First-principles data

PET-OMat-S (machine-learned potential) predicts that the (101) surface of Sr4Mg5La [P4/mmm] (12.0 Å film) has a surface energy per unit area of 0.6 J/m².
GGA-PBEsol gives a neutral missing In atom (V<sub>In</sub>) (site 4 of 5) in Al1 As1 In5 N5 [P3m1, trigonal] (36-atom supercell) (remark: doubtful: the moment doesn't fit the electron count, so bands are partly filled on this k-mesh) a total spin moment m<sub>s</sub> of the cell of 0.625 μB and a highest spin moment of any atom of 0.093 μB.
r²SCAN predicts that Fe1 P4 Si4 [P1, triclinic] has a volume of 16 Å3/atom.
GGA-PBEsol gives the (10-10) surface of Fe2Mo [P63/mmc] (8.0 Å film) a magnetization M of 0.6 μB/atom.
rev-vdW-DF2 gives Ag1 Mn1 S4 Zn2 [I-42m, tetragonal] an electronic density of states near the Fermi level (within about 0.4 eV) of 0.284 states/eV per atom, a near-E<sub>F</sub> spin polarization of 99.13 % and a highest spin moment of any atom of 3.599 μB.
rMS-RPBEl gives the (10-10) surface of Sc3Rh2In3 [P-62m] (19.2 Å film) a work function Φ of 3.3 eV.
r²SCAN gives a neutral Co vacancy (site 3 of 3) in Fe13Co3 [P4/mmm] (32-atom cell) an average outward displacement of the defect's nearest neighbors of -0.086 Å and a largest atomic shift in the host crystal of 0.087 Å.
MACE-MPA-0 (machine-learned potential) predicts that the tetragonal YC<sub>2</sub> (0 0 1) surface [I4/mmm, tetragonal] (6.1 Å thick film) has a surface energy per unit area of 1.5 J/m².
GGA-PBEsol predicts that Co on the Fe site (Co<sub>Fe</sub>) in B2 Fe2 Ni1 [P4/mbm, tetragonal] (substituted fraction x = 1/16) has an electronic density of states near the Fermi level (within about 0.4 eV) of 0.816 states/eV per atom, a near-E<sub>F</sub> spin polarization of -16.84 %, a total spin moment m<sub>s</sub> of the cell of 23.69 μB and a highest spin moment of any atom of 1.529 μB.
GGA-PBEsol predicts that the wolframite-type FeMoO4(110) surface [P2/c, #13] (d_slab = 10.7 Å) has an electronic density of states near the Fermi level (within about 0.2 eV) of 0.473 states/eV per atom, a near-E<sub>F</sub> spin polarization of -91.54 % and a highest spin moment of any atom of 3.337 μB.
GGA-PBEsol gives the Al4 Au1 Sc5 (1 0 1) surface [P4/mmm, tetragonal] (9.9 Å thick film) a surface energy per unit area of 1.6 J/m².
r²SCAN predicts that Fe on the Pd site (Fe<sub>Pd</sub>) in Ag1 Pd6 Pt1 [Fm-3m, cubic] (substituted fraction x = 1/24) (remark: doubtful) has a total spin moment m<sub>s</sub> of the cell of 12.31 μB.
MACE-MPA-0 (machine-learned potential) gives the Li3 O4 U1 (1 0 0) surface [I4/mmm, tetragonal] (6.7 Å thick film) a surface energy per unit area of 0.4 J/m².
HSE predicts that Ag1 Al6 Ga4 Li6 Pd1 [P-62m, hexagonal] has a computed VBM–CBM gap of 0.0 eV.
r²SCAN gives a neutral Ge vacancy (site 4 of 5) in SnGe5 [P63mc] (48-atom cell, Ge-rich) (remark: doubtful) an E<sub>form</sub> of 1.5 eV.
rev-vdW-DF2 predicts that a (110)-cut slab of Ba3 Ge4 Pd2 (approximately 8 Å thick, indexed in the unit cell of the ordered structure) has a work function Φ of 3.2 eV.
r²SCAN predicts that the (010) surface of Pb3SSe2 [P21/m] (8.5 Å film) has a VBM depth below vacuum of 4.8 eV.
HISS predicts that the (100) surface of ScNb2Si2 [P4/mbm] (10.3 Å film) (remark: doubtful: it includes the strain energy of another functional's geometry) has a surface energy per unit area of 2.9 J/m².
TASK predicts that a neutral Sb antisite on the Te site (Sb<sub>Te</sub>) (3-fold site) in a sheet of ordered BiSbSe<sub>1.5</sub>Te<sub>1.5</sub> (20-atom supercell) (remark: doubtful) has an electron affinity χ of 5.0 eV.
HSE predicts that MnAlTe4 [P2/m] has a computed VBM–CBM gap of 0.0 eV.
rVV10 predicts that a neutral S vacancy (site 1 of 5) in Hf2Zr2TaS10 [P-3m1] (45-atom cell, from the pure elements) has an E<sub>form</sub> of 3.6 eV.
HSE predicts that the (110) surface of Ni4Si [I4/m] (11.5 Å film) (remark: doubtful: it includes the strain energy of another functional's geometry) has a surface energy per unit area of 2.4 J/m².
r²SCAN predicts that Y2PdGa7 [P4mm] has an electronic density of states near the Fermi level (within about 0.4 eV) of 0.269 states/eV per atom.
vdW-DF3-opt2 gives the Pd1 Rh5 Y6 (0 1 0) surface [Cmmm, orthorhombic] (21.5 Å thick film) a work function Φ of 3.7 eV.